We ran DFT (LDA) on the (100) surface of CdZn2SSe2 [I-4m2] (6.0 Å film) and found that its CBM depth below vacuum is 3.96 eV.